Simulation summary

Within r2SCAN+rVV10, a single Ge adatom on bare RuAl(110) (remark: this method missed its lab check on barriers; the slab's magnetism may be an artefact) is found to have a hopping diffusion barrier in the second easiest direction of 1.076 eV.
Within RPBE, one Bi adatom on bare c-TaN(100) (distorted) (remark: the same calculation in r2SCAN+rVV10 missed its lab check on barriers; the saddle is unconfirmed; a soft, vacancy-free slab, unlike the real crystal) is found to have a hopping diffusion barrier in the second easiest direction of 0.426 eV.
Within r2SCAN+rVV10, a single Ti adatom on Al(110) (remark: this method missed its lab check on barriers; the adatom is metastable, as it's lower once it enters or rearranges the surface) is found to have a hopping diffusion barrier in the second easiest direction of 1.773 eV and a barrier for exchange with a surface atom of 0.184 eV.